First-principles data

Q: What does PBEsol give for a (121)-oriented Ga4Te surface (I4/m, tetragonal)?
A: The E_vac − E_F is 4.4 eV.

Task: estimate the r2SCAN+rVV10 result for a (0001)-oriented Sn3Te4 surface (R-3m, rhombohedral).
Answer: E_vac − E_F 5.0 eV

Task: estimate the r2SCAN+rVV10 result for a (100)-oriented Ta4BTe8 surface (Pbam, orthorhombic).
Answer: E_vac − E_F 5.1 eV

Q: What does r2SCAN+rVV10 give for a (001)-oriented orthorhombic palladium monogermanide surface?
A: The E_vac − E_F is 4.7 eV.

Task: estimate the r2SCAN result for a (301)-oriented Ru2O5 surface (C2/c, monoclinic).
Answer: E_vac − E_F 6.3 eV

Task: estimate the r2SCAN result for a (10-12)-oriented AlTbSi2 surface (P-3m1, trigonal).
Answer: E_vac − E_F 3.7 eV

Q: What does PBEsol give for a (01-18)-oriented Hf3YN4 surface (R-3m, rhombohedral)?
A: The E_vac − E_F is 2.1 eV.

Task: estimate the r2SCAN result for the (10-11) surface of Ag6Zn7 (R-3m).
Answer: E_vac − E_F 4.4 eV

Task: estimate the r2SCAN+rVV10 result for a (11-1)-oriented SnRh2Ba2 surface (C2/c, monoclinic).
Answer: E_vac − E_F 2.5 eV

Q: What does r2SCAN give for a (20-3)-oriented Sc5O7 surface (C2/m, monoclinic)?
A: The E_vac − E_F is 3.4 eV.

Task: estimate the r2SCAN result for a (10-11)-oriented Zn4Ni3Li2 surface (P-3m1, trigonal) (treated as non-magnetic).
Answer: E_vac − E_F 3.3 eV

Task: estimate the r2SCAN result for a (001)-oriented SnNbHf2 surface (Cmcm, orthorhombic).
Answer: E_vac − E_F 4.3 eV

Q: What does r2SCAN+rVV10 give for a (121)-oriented La3Li4Sb4 surface (Immm, orthorhombic)?
A: The E_vac − E_F is 3.1 eV.

Q: What does r2SCAN+rVV10 give for the (001) surface of K3In4Bi4 (C2/m)?
A: The E_vac − E_F is 3.6 eV.

Task: estimate the r2SCAN result for the (001) surface of Y3CuO (Cmcm).
Answer: E_vac − E_F 2.8 eV

Q: What does r2SCAN give for the (10-1) surface of Er6BeS5 (C2/m)?
A: The E_vac − E_F is 2.8 eV.

Q: What does r2SCAN give for a (110)-oriented InCuMg4 surface (C2/c, monoclinic)?
A: The E_vac − E_F is 4.0 eV.

Q: What does r2SCAN give for a (10-1)-oriented CaAs2P surface (P-1, triclinic)?
A: The E_vac − E_F is 4.6 eV.

Q: What does r2SCAN give for a (100)-oriented V-phase AlSc2Si2 surface?
A: The E_vac − E_F is 4.3 eV.

Task: estimate the r2SCAN result for the (100) surface of Rb2LaNb2O7 (Cmcm).
Answer: E_vac − E_F 1.7 eV

Task: estimate the r2SCAN result for a (221)-oriented Ir3Os surface (Pm-3m, cubic).
Answer: E_vac − E_F 5.1 eV

Q: What does r2SCAN give for a (10-10)-oriented GaTi5Sb3 surface (P63/mcm, hexagonal)?
A: The E_vac − E_F is 4.3 eV.

Q: What does r2SCAN give for the (11-23) surface of Ti3Co4Zn (R-3m)?
A: The E_vac − E_F is 4.0 eV.

Q: What does r2SCAN give for the (001) surface of MoB (I41/amd)?
A: The E_vac − E_F is 4.6 eV.

Task: estimate the r2SCAN result for a (100)-oriented Ga2MgY2 surface (P4/mbm, tetragonal).
Answer: E_vac − E_F 3.7 eV

Q: What does r2SCAN give for the (11-24) surface of CaLaZn10 (P6/mmm)?
A: The E_vac − E_F is 3.9 eV.

Q: What does PBEsol give for the (10-17) surface of HfZrN2 (R-3m)?
A: The E_vac − E_F is 2.8 eV.

Task: estimate the r2SCAN result for the (110) surface of Sc2Ir6B (Fm-3m).
Answer: E_vac − E_F 4.5 eV

Q: What does r2SCAN give for a (11-22)-oriented Zr5Si3B surface (P63/mcm, hexagonal)?
A: The E_vac − E_F is 3.6 eV.

Q: What does r2SCAN give for the (101) surface of ScNb4C4 (C2/m)?
A: The E_vac − E_F is 4.0 eV.

Task: estimate the r2SCAN result for a (110)-oriented V5Ge3 surface (I4/mcm, tetragonal).
Answer: E_vac − E_F 4.8 eV

Q: What does r2SCAN give for a (101)-oriented Ga2Ag4Na surface (I4/mmm, tetragonal)?
A: The E_vac − E_F is 3.5 eV.